r2SCAN+rVV10 predicts that a shorted capacitor of polar (Pca21) Hf0.5Zr0.5O2 (001) between Ti-ended TiN(111) electrodes (8 cation planes thick, ordered alloy, rock-salt TiN strained to fit the film, abrupt single-domain model, polarization counted from cubic fluorite, polarized from bottom to top, with one added O atom between cation planes 6 and 7 from the bottom, one per 79 Å², neutral cell, planes counted from the interface that the polarization points away from) (remark: not checked against measurements; the film became distorted at an interface) has an avg. cation Bader charge, cation plane no. 7 of 2.64 e and an avg. cation Bader charge, cation plane no. 8 of 1.98 e. r2SCAN+rVV10 predicts that a shorted capacitor of wurtzite Al0.67Sc0.33N (0001) between Ti-ended TiN(111) electrodes (8 cation planes thick, ordered alloy with zigzag chains of the rarer cation, rock-salt TiN strained to fit the film, single domain, with 1/3 O added for each outermost cation at its top interface, polarized away from the top interface, planes counted from the interface that the polarization points away from) (remark: not checked against measurements; the electrode is strained by up to 5.6%; an interface reacted) has an avg. cation Bader charge, cation plane no. 7 of 2.22 e and an avg. cation Bader charge, cation plane no. 8 of 1.73 e.